DFT results

Task: estimate the GGA-PBEsol result for ScLu5N6 (space group C2/m).
Answer: Voigt–Reuss–Hill shear modulus 153.8 GPa, Hill-averaged Young's modulus 362.4 GPa, VRH Poisson's ratio 0.178, v_L (polycrystal) 5.989 km/s, polycrystalline transverse sound velocity 3.748 km/s and Debye temperature from elastic constants 527.0 K

Task: estimate the GGA-PBEsol result for RbLiRhF6 (space group P312).
Answer: Voigt–Reuss–Hill shear modulus 11.26 GPa, Hill-averaged Young's modulus 29.63 GPa, elastic stiffness coefficient c11 42.15 GPa, elastic stiffness coefficient c12 20.00 GPa, elastic stiffness coefficient c13 18.35 GPa and elastic stiffness coefficient c33 43.88 GPa

Task: estimate the PET-OMat-S (machine-learned potential) result for V4AlGa (space group Cmmm).
Answer: Voigt–Reuss–Hill shear modulus 72.59 GPa, Hill-averaged Young's modulus 187.9 GPa, VRH Poisson's ratio 0.294, v_L (polycrystal) 6.509 km/s, polycrystalline transverse sound velocity 3.513 km/s and Debye temperature from elastic constants 482.8 K

Task: estimate the MACE-MPA-0 (machine-learned potential) result for Ti2PtNiGe2 (space group R3m).
Answer: Voigt–Reuss–Hill shear modulus 56.34 GPa, Hill-averaged Young's modulus 150.1 GPa, elastic stiffness coefficient c11 225.4 GPa, elastic stiffness coefficient c12 111.7 GPa, elastic stiffness coefficient c13 105.8 GPa and elastic stiffness coefficient c33 241.1 GPa

Q: What does MACE-MPA-0 (machine-learned potential) give for Pd2Zn3 (space group P-3m1)?
A: The Voigt–Reuss–Hill shear modulus is 20.73 GPa, the Hill-averaged Young's modulus is 57.85 GPa, the elastic stiffness coefficient c11 is 127.0 GPa, the elastic stiffness coefficient c12 is 81.59 GPa, the elastic stiffness coefficient c13 is 61.24 GPa and the elastic stiffness coefficient c33 is 170.5 GPa.

Q: What does MACE-MPA-0 (machine-learned potential) give for HfNi7 (space group P-6m2)?
A: The Voigt–Reuss–Hill shear modulus is 63.56 GPa, the Hill-averaged Young's modulus is 170.7 GPa, the elastic stiffness coefficient c11 is 268.8 GPa, the elastic stiffness coefficient c12 is 152.7 GPa, the elastic stiffness coefficient c13 is 116.6 GPa and the elastic stiffness coefficient c33 is 317.2 GPa.

Q: What does PET-OMat-S (machine-learned potential) give for MoW2Ge (space group Ama2)?
A: The Voigt–Reuss–Hill shear modulus is 118.5 GPa, the Hill-averaged Young's modulus is 307.8 GPa, the VRH Poisson's ratio is 0.299, the v_L (polycrystal) is 5.356 km/s, the polycrystalline transverse sound velocity is 2.870 km/s and the Debye temperature from elastic constants is 383.0 K.

Q: What does SevenNet-l3i5 (machine-learned potential) give for Ag2BiAsSe4 (space group Imma)?
A: The Voigt–Reuss–Hill shear modulus is 15.86 GPa, the Hill-averaged Young's modulus is 43.81 GPa, the VRH Poisson's ratio is 0.381, the v_L (polycrystal) is 3.394 km/s, the polycrystalline transverse sound velocity is 1.489 km/s and the Debye temperature from elastic constants is 174.3 K.

Task: estimate the SevenNet-0 (machine-learned potential) result for MoPdTe4 (space group P2_1/c).
Answer: Voigt–Reuss–Hill shear modulus 17.50 GPa, Hill-averaged Young's modulus 48.23 GPa, VRH Poisson's ratio 0.378, v_L (polycrystal) 3.354 km/s, polycrystalline transverse sound velocity 1.486 km/s and Debye temperature from elastic constants 171.0 K

Q: What does PET-OMat-S (machine-learned potential) give for Nb7W5 (space group Cmmm)?
A: The Voigt–Reuss–Hill shear modulus is 50.14 GPa, the Hill-averaged Young's modulus is 139.6 GPa, the VRH Poisson's ratio is 0.392, the v_L (polycrystal) is 4.741 km/s, the polycrystalline transverse sound velocity is 1.998 km/s and the Debye temperature from elastic constants is 260.1 K.

Q: What does PET-OMat-S (machine-learned potential) give for Ag2Co2PtAl5 (space group C2/m)?
A: The Voigt–Reuss–Hill shear modulus is 39.29 GPa, the Hill-averaged Young's modulus is 107.3 GPa, the VRH Poisson's ratio is 0.366, the v_L (polycrystal) is 4.887 km/s, the polycrystalline transverse sound velocity is 2.248 km/s and the Debye temperature from elastic constants is 311.6 K.

Task: estimate the optPBE-vdW result for LiTiRhSn (space group F-43m).
Answer: Voigt–Reuss–Hill shear modulus 57.23 GPa, Hill-averaged Young's modulus 148.9 GPa, elastic stiffness coefficient c11 171.1 GPa, elastic stiffness coefficient c12 101.7 GPa and elastic stiffness coefficient c44 79.99 GPa

Task: estimate the r2SCAN meta-GGA result for Mg3In2O6 (space group R3m).
Answer: Voigt–Reuss–Hill shear modulus 51.40 GPa, Hill-averaged Young's modulus 136.9 GPa, elastic stiffness coefficient c11 221.5 GPa, elastic stiffness coefficient c12 138.2 GPa and elastic stiffness coefficient c13 81.83 GPa

Q: What does PET-OMat-S (machine-learned potential) give for Ag5Ni3 (space group Amm2)?
A: The Voigt–Reuss–Hill shear modulus is 34.31 GPa, the Hill-averaged Young's modulus is 93.35 GPa, the VRH Poisson's ratio is 0.360, the v_L (polycrystal) is 3.996 km/s, the polycrystalline transverse sound velocity is 1.866 km/s and the Debye temperature from elastic constants is 253.2 K.

Q: What does PET-OMAD-S (machine-learned potential) give for CdMg4S3Te2 (space group Imm2)?
A: The Voigt–Reuss–Hill shear modulus is 14.77 GPa, the Hill-averaged Young's modulus is 40.04 GPa, the VRH Poisson's ratio is 0.356, the v_L (polycrystal) is 4.349 km/s, the polycrystalline transverse sound velocity is 2.058 km/s and the Debye temperature from elastic constants is 230.6 K.

Task: estimate the PET-OMAD-S (machine-learned potential) result for Pt2CuZn (space group Cmmm).
Answer: Voigt–Reuss–Hill shear modulus 61.62 GPa, Hill-averaged Young's modulus 167.1 GPa, energy difference ΔE with respect to the I4/mmm phase 6.85 meV atom⁻¹, VRH Poisson's ratio 0.356, v_L (polycrystal) 4.164 km/s and polycrystalline transverse sound velocity 1.969 km/s

Q: What does PET-OMat-S (machine-learned potential) give for Co4Cu3 (space group I4/mmm)?
A: The Voigt–Reuss–Hill shear modulus is 70.95 GPa, the Hill-averaged Young's modulus is 186.3 GPa, the elastic stiffness coefficient c11 is 281.9 GPa, the elastic stiffness coefficient c12 is 77.42 GPa, the elastic stiffness coefficient c13 is 143.3 GPa and the elastic stiffness coefficient c33 is 205.1 GPa.

Q: What does MACE-MPA-0 (machine-learned potential) give for SnSiGe2 (space group Pmm2)?
A: The Voigt–Reuss–Hill shear modulus is 27.08 GPa, the Hill-averaged Young's modulus is 71.13 GPa, the VRH Poisson's ratio is 0.313, the theoretical Vickers hardness (H_v, empirical model) is 4.090 GPa, the v_L (polycrystal) is 4.540 km/s and the polycrystalline transverse sound velocity is 2.368 km/s.

Task: estimate the SevenNet-0 (machine-learned potential) result for Co2O3 (space group Ia-3).
Answer: Voigt–Reuss–Hill shear modulus 22.64 GPa, Hill-averaged Young's modulus 60.10 GPa, elastic stiffness coefficient c11 129.7 GPa, elastic stiffness coefficient c12 22.07 GPa, elastic stiffness coefficient c44 11.54 GPa and VRH Poisson's ratio 0.327

Task: estimate the MACE-MPA-0 (machine-learned potential) result for V2WCr2 (space group R-3m).
Answer: Voigt–Reuss–Hill shear modulus 87.23 GPa, Hill-averaged Young's modulus 236.7 GPa, elastic stiffness coefficient c11 390.9 GPa, elastic stiffness coefficient c12 218.5 GPa, elastic stiffness coefficient c13 222.7 GPa and elastic stiffness coefficient c33 370.2 GPa

Q: What does SevenNet-l3i5 (machine-learned potential) give for RuAl3 (space group P63/mmc)?
A: The Voigt–Reuss–Hill shear modulus is 22.35 GPa, the Hill-averaged Young's modulus is 63.50 GPa, the elastic stiffness coefficient c11 is 193.4 GPa, the elastic stiffness coefficient c12 is 160.3 GPa, the elastic stiffness coefficient c13 is 83.32 GPa and the elastic stiffness coefficient c33 is 178.7 GPa.

Q: What does MACE-MPA-0 (machine-learned potential) give for Mg2Y3In (space group Cmmm)?
A: The Voigt–Reuss–Hill shear modulus is 27.21 GPa, the Hill-averaged Young's modulus is 68.82 GPa, the VRH Poisson's ratio is 0.265, the v_L (polycrystal) is 4.403 km/s, the polycrystalline transverse sound velocity is 2.491 km/s and the Debye temperature from elastic constants is 274.4 K.

Task: estimate the PET-OMat-S (machine-learned potential) result for Ca3Fe2O4Cl2 (space group I4/mmm).
Answer: Voigt–Reuss–Hill shear modulus 33.61 GPa, Hill-averaged Young's modulus 86.49 GPa, elastic stiffness coefficient c11 158.8 GPa, elastic stiffness coefficient c12 94.09 GPa, elastic stiffness coefficient c13 29.30 GPa and elastic stiffness coefficient c33 69.99 GPa

Task: estimate the PBEsol+D3(BJ) result for Cs2AuSb (space group Cmcm) (remark: doubtful: it relaxed to a cell whose proportions differ from the given one's by over 8%).
Answer: Voigt–Reuss–Hill shear modulus 7.16 GPa, Hill-averaged Young's modulus 19.46 GPa, VRH Poisson's ratio 0.360, v_L (polycrystal) 2.192 km/s, polycrystalline transverse sound velocity 1.026 km/s and Debye temperature from elastic constants 104.4 K